First-principles data

With TASK, we obtain for a C dangling bond (backed by three C, a C on a Si site of the top layer) with added S near the interface of SiO2 on the polar faces of 4H-SiC (model 4) (1.1 Å into the 4H-SiC from interface 1, the Si face, (0001), of 4H-SiC against SiO2) (remark: one site in one model; shallow levels aren't counted; a lower structure may be missing; its depth differs with its charge) a lowest-formation-energy charge state with the Fermi level at the valence band edge of 4H-SiC of 0.00 e and a q at E_F = E_CBM (4H-SiC) of -1 e.